Formula & Symmetry & measured & Method & Result \\
\hline
CuCo₃LuB & P6/mmm, hexagonal & - & r²SCAN & density ρ 9.73 g/cm³; energy above the convex hull of competing phases 80 meV/atom; cohesive energy Ec 4.99 eV atom⁻¹; total DOS at the Fermi energy 0.69 per eV per atom \\
Ag₂Pd₇ & P3̄1m, trigonal & - & r²SCAN & density ρ 11.51 g/cm³; energy above the convex hull of competing phases 14 meV/atom; cohesive energy Ec 3.85 eV atom⁻¹; total DOS at the Fermi energy 1.04 per eV per atom \\
ordered Hf₀.₂Zr₀.₈N & R3̄m, rhombohedral & - & r²SCAN & density ρ 8.39 g/cm³; energy above the convex hull of competing phases 138 meV/atom; cohesive energy Ec 7.13 eV atom⁻¹; total DOS at the Fermi energy 0.23 per eV per atom \\
B2 strontium telluride & - & SrTe (Fm-3m): cohesive energy = 660 kJ/mol (heats of formation); SrTe (rock-salt, Fm-3m): density = 4.83 g/cm³ & r2SCAN+rVV10 & density ρ 5.37 g/cm³; energy above the convex hull of competing phases 250 meV/atom; cohesive energy Ec 4.01 eV atom⁻¹ \\
RbSbF₅ & P1, triclinic & - & r2SCAN+rVV10 & density ρ 4.19 g/cm³; energy above the convex hull of competing phases 33 meV/atom; cohesive energy Ec 3.92 eV atom⁻¹ \\
MgAl2O4 spinel & Fd-3m & density = 3.58 g/cm³ (spinel), cohesive energy = 6.101 eV per atom & r²SCAN & density ρ 3.59 g/cm³; energy above the convex hull of competing phases -41 meV/atom; cohesive energy Ec 6.15 eV atom⁻¹ \\
IrZnIn & Pmmm & - & r²SCAN & density ρ 10.86 g/cm³; energy above the convex hull of competing phases 9 meV/atom; cohesive energy Ec 3.95 eV atom⁻¹; total DOS at the Fermi energy 0.27 per eV per atom \\
Zr₄ReO₂₈P₇ & P1, triclinic & - & r²SCAN & density ρ 3.36 g/cm³; energy above the convex hull of competing phases 63 meV/atom; cohesive energy Ec 6.07 eV atom⁻¹ \\
GaCo₈Fe₄Si₃ & R3̄m, rhombohedral & - & r²SCAN & density ρ 7.96 g/cm³; energy above the convex hull of competing phases -3 meV/atom; cohesive energy Ec 4.97 eV atom⁻¹; total DOS at the Fermi energy 0.15 per eV per atom \\
Nb₁₀Ge₆S & P3̄1m, trigonal & - & r²SCAN & density ρ 8.30 g/cm³; cohesive energy Ec 5.95 eV atom⁻¹; total DOS at the Fermi energy 0.458 per eV per atom \\
Pd₄CaGe₂ & P4₂/mnm, tetragonal & - & r²SCAN & density ρ 8.44 g/cm³; energy above the convex hull of competing phases 8 meV/atom; cohesive energy Ec 4.43 eV atom⁻¹; total DOS at the Fermi energy 0.53 per eV per atom \\
InY₃Te₆ & Pnnm, orthorhombic & - & r²SCAN & density ρ 6.23 g/cm³; energy above the convex hull of competing phases 73 meV/atom; cohesive energy Ec 4.15 eV atom⁻¹ \\
Pb₄Li₁₅ & I4̄3d, cubic & - & r²SCAN & density ρ 4.20 g/cm³; energy above the convex hull of competing phases 2 meV/atom; cohesive energy Ec 2.21 eV atom⁻¹; total DOS at the Fermi energy 0.30 per eV per atom \\
Mn₁₅VSr₈Sb₁₆ & Cm, monoclinic & - & r2SCAN+rVV10 & density ρ 5.28 g/cm³; energy above the convex hull of competing phases 17 meV/atom; cohesive energy Ec 3.57 eV atom⁻¹ \\
rutile ZnF2 & P42/mnm & density = 5 g/cm³ (298 K), cohesive energy = 244.8 kcal/mol (298 K, atomization enthalpy) & r2SCAN+rVV10 & density ρ 5.02 g/cm³; cohesive energy Ec 3.77 eV atom⁻¹ \\
Rh₂CdO₄ & Fd3̄m, cubic & - & r²SCAN & density ρ 7.46 g/cm³; energy above the convex hull of competing phases -53 meV/atom; cohesive energy Ec 4.36 eV atom⁻¹ \\